First-principles data

C on Si's site near the interface of SiO2 on the polar faces of 4H-SiC (3.2 Å into the 4H-SiC from interface 1, the Si face, (0001), of 4H-SiC against SiO2, at a site bonded to 4 C) was studied in HISS (remark: one site in one model; shallow levels aren't counted), where its most stable charge state from the VBM to the CBM of 4H-SiC equals 0.00 e.